Simulation summary

Formula, Space group, Method, Mean distance from the Sn site to its 4 nearest neighbours [Å]
SnSiO4, P2, GGA-PBE, 1.955